Calculations on the reaction AlEt3 → C6H14Al* + H* (by C-H scission; AlEt3 = triethylaluminium) at a full inhibitor layer of aniline (bound by aniline → C6H6N* + ½ H2; 5.4 per nm²) on bare Cu(111) surface (1.48 nm² slab cell, gas phase at 10 Pa) with transition-state theory on optB88-vdW//r2SCAN+rVV10 (remark: not checked against measurements; from a constrained structure, not a true saddle; with estimated vibrations) yield a Arrhenius activation energy of the reaction from the adsorbed state (250 °C) of 4.20 eV, a log10 of the rate constant of the reaction from the adsorbed state in s⁻¹ (250 °C) of -28.0 and a log10 of the reaction probability per collision (250 °C) of -39.8. Calculations on the reaction O-H* + Y(MeCp)3 → O-Y(MeCp)2* + MeCpH (Y(MeCp)3 = tris(methylcyclopentadienyl)yttrium) on amorphous SiO2 with 4.1×10¹⁴ OH/cm² (1.45 nm² slab cell, gas phase at 10 Pa) with transition-state theory on rev-vdW-DF2//r2SCAN+rVV10 (remark: this method missed its lab check on sticking probabilities; one patch of a glass that a learned potential made; the slab has a lower form) yield a Arrhenius activation energy of the reaction from the adsorbed state (250 °C) of 0.38 eV, a log10 of the rate constant of the reaction from the adsorbed state in s⁻¹ (250 °C) of 9.2, a log10 of the reverse rate constant in s⁻¹ (250 °C) of 5.1 and a log10 of the reaction probability per collision (250 °C) of -0.1. With transition-state theory on r2SCAN+rVV10, we obtain for the reaction O-H* + Y(MeCp)3 → O-Y(MeCp)2* + MeCpH (Y(MeCp)3 = tris(methylcyclopentadienyl)yttrium) at a full inhibitor layer of butanethiol (bound by BuSH + OH* → C4H9S* + H2O; 3.3 per nm²), less one molecule per cell, on amorphous HfO2 with 6.7×10¹⁴ OH/cm² (1.19 nm² slab cell, gas phase at 10 Pa) (remark: not checked against measurements; an unconfirmed saddle; one patch of a glass that a learned potential made; with estimated vibrations) a Arrhenius activation energy of the reaction from the adsorbed state (250 °C) of 0.82 eV, a log10 of the prefactor of the reaction from the adsorbed state in s⁻¹ (250 °C) of 13.1, a log10 of the rate constant of the reaction from the adsorbed state in s⁻¹ (250 °C) of 5.2, a log10 of the reverse rate constant in s⁻¹ (250 °C) of 7.9 and a log10 of the reaction probability per collision (250 °C) of -1.1. Calculations on the reaction [C4H9S]* + MoO2Br2 → Br* + [C4H9S]MoO2Br* at a full inhibitor layer of butanethiol (bound by BuSH → C4H9S* + ½ H2; 5.6 per nm²), less one molecule per cell, on bare TiN(100) (1.78 nm² cell, gas at 10 Pa) with transition-state theory on r2SCAN+rVV10 (remark: not checked against measurements; a higher saddle may lie on the way; from a constrained structure, not a true saddle; its electronic state is in doubt; the reference layer relaxed to a lower form; the top is only an upper limit; the top may be a constrained point on the way into the layer; the top of the way in, as none of the reaction's own was located; with estimated vibrations) yield a Arrhenius activation energy of the reaction from the adsorbed state (400 °C) of 0.18 eV, a log10 of the prefactor of the reaction from the adsorbed state in s⁻¹ (400 °C) of 11.1, a log10 of the rate constant of the reaction from the adsorbed state in s⁻¹ (400 °C) of 9.8 and a log10 of the forward rate per site in s⁻¹, ignoring the reverse reaction (400 °C) of -0.7. Calculations on the reaction MoCl5 → MoCl4* + Cl* at a full inhibitor layer of octylphosphonic acid (bound by OctPO3H2 → PC8H18O3* + ½ H2; 5.4 per nm²), less one molecule per cell, on bare W(110) surface (1.48 nm² slab cell, gas phase at 10 Pa) with transition-state theory on rev-vdW-DF2//r2SCAN+rVV10 (remark: not checked against measurements; an inhibitor lifts off the surface, over an unknown barrier; from a constrained structure, not a true saddle; includes a rearrangement of the surface; other bonds change too; the adsorbed precursor is ionized, so this holds only at about one per cell; the inhibitors move aside, over an unknown barrier; the reference layer relaxed to a lower form; the top may be a constrained point on the way into the layer; the top may be too high; with estimated vibrations) yield a Arrhenius activation energy of the reaction from the adsorbed state (400 °C) of 1.30 eV and a log10 of the rate constant of the reaction from the adsorbed state in s⁻¹ (400 °C) of 2.0. With transition-state theory on optB88-vdW//r2SCAN+rVV10, we obtain for the reaction Ru(EtCp)2 → C14H17Ru* + H* (by C-H scission; Ru(EtCp)2 = bis(ethylcyclopentadienyl)ruthenium) at a full inhibitor layer of chlorotrimethylsilane (bound by SiMe3Cl → SiC3H8Cl* + ½ H2; 2.5 per nm²), less one molecule per cell, on bare Ru(0001) surface (1.57 nm² slab cell, gas phase at 10 Pa) (remark: not checked against measurements; the inhibitors move aside, over an unknown barrier; with estimated vibrations) a Arrhenius activation energy of the reaction from the adsorbed state (250 °C) of 0.40 eV, a log10 of the rate constant of the reaction from the adsorbed state in s⁻¹ (250 °C) of 9.2, a log10 of the reverse rate constant in s⁻¹ (250 °C) of 7.9 and a log10 of the reaction probability per collision (250 °C) of -0.7.